* YAl3Hf2N4 (Cm, monoclinic): BEEF-vdW near-Fermi-level density of states (DOS, window half-width ≈ 0.4 eV) 0.317 states/eV per atom, Al2HfN2–Y2HfN2 mixing energy (R-3m endmembers as reference) 57.27 meV atom⁻¹
* Ta10CoRh (I4/mmm): DFT-r2SCAN near-Fermi-level density of states (DOS, window half-width ≈ 0.4 eV) 0.870 states/eV per atom, highest Γ-point phonon frequency of the simulation cell 189.4 cm^-1, Ta5Rh–Ta5Co mixing energy (P4/mmm endmembers as reference) 6.349 meV atom⁻¹
* HfPt4Se9Te (P3m1), +2.4% biaxial strain in the (0001) plane: r2SCAN+rVV10+SOC near-Fermi-level density of states (DOS, window half-width ≈ 0.4 eV) 0.258 states/eV per atom, strain energy Es 12.91 meV atom⁻¹, mean in-plane stress (negative in compression) 3.793 GPa
* Y3LuZn2In2 (P-4m2, tetragonal): DFT-r2SCAN near-Fermi-level density of states (DOS, window half-width ≈ 0.4 eV) 0.600 states/eV per atom, Hill shear modulus 35.88 GPa, aggregate Young's modulus Y (VRH) 91.15 GPa, highest Γ-point phonon frequency of the simulation cell 190.3 cm^-1, Y2ZnIn–Lu2ZnIn mixing energy (Fm-3m endmembers as reference) 2.425 meV atom⁻¹, Poisson's ratio νH in the Hill approximation 0.270
* Ga3BAsBi3 (Cm, monoclinic): DFT (LDA) near-Fermi-level density of states (DOS, window half-width ≈ 0.4 eV) 0.097 states/eV per atom
* ε-ZrH2 (I4/mmm, tetragonal): DFT-r2SCAN near-Fermi-level density of states (DOS, window half-width ≈ 0.4 eV) 0.221 states/eV per atom
* SrYAlGa3 (R3m, rhombohedral): DFT-r2SCAN near-Fermi-level density of states (DOS, window half-width ≈ 0.4 eV) 0.453 states/eV per atom, highest Γ-point phonon frequency of the simulation cell 278.7 cm^-1, SrYAl4–SrYGa4 mixing energy (F-43m endmembers as reference) -10.68 meV atom⁻¹
* Pd2InHf (Cmmm): DFT-HSE06 near-Fermi-level density of states (DOS, window half-width ≈ 0.4 eV) 0.357 states/eV per atom
* Gd3ZrO (P-4m2, tetragonal): DFT-HSE06 (remark: doubtful: the cells may be in different spin or electronic states, so their differences needn't come from the stated change) near-Fermi-level density of states (DOS, window half-width ≈ 0.4 eV) 0.674 states/eV per atom
* Ir6Zn3ZrAl2 (Immm, orthorhombic), ε_biax = +1.5% in the (100) plane, all other strains zero: HISS near-Fermi-level density of states (DOS, window half-width ≈ 0.4 eV) 0.165 states/eV per atom, strain energy Es 10.97 meV atom⁻¹, mean in-plane stress (negative in compression) 8.079 GPa
* ordered Zr0.5Ti0.5N (C2/m, monoclinic): DFT-r2SCAN near-Fermi-level density of states (DOS, window half-width ≈ 0.4 eV) 0.429 states/eV per atom, highest Γ-point phonon frequency of the simulation cell 613.8 cm^-1
* Zr4P2Se3S (Pm): DFT (LDA) near-Fermi-level density of states (DOS, window half-width ≈ 0.4 eV) 0.336 states/eV per atom
* Al2In2N2PAs (Cm, monoclinic): DFT (LDA) near-Fermi-level density of states (DOS, window half-width ≈ 0.4 eV) 0.134 states/eV per atom
* V3Se2 (I4/mmm, tetragonal): vdW-DF-C09 near-Fermi-level density of states (DOS, window half-width ≈ 0.4 eV) 0.776 states/eV per atom
* Sc6CoNi3Zn2 (I4mm), +1.6% biaxial strain in the (001) plane: DFT-PBEsol near-Fermi-level density of states (DOS, window half-width ≈ 0.4 eV) 0.701 states/eV per atom, strain energy Es 4.831 meV atom⁻¹, mean in-plane stress (negative in compression) 2.966 GPa
* Al2Co3RhNi2 (Fmmm, orthorhombic): DFT-r2SCAN (remark: doubtful: the cell isn't fully relaxed) near-Fermi-level density of states (DOS, window half-width ≈ 0.4 eV) 0.718 states/eV per atom, spin polarization near EF -60.89 %, highest Γ-point phonon frequency of the simulation cell 374.9 cm^-1, maximum local spin moment 2.030 μ_B, AlCo2Ni–AlRh2Ni mixing energy (P4/mmm endmembers as reference) 15.04 meV atom⁻¹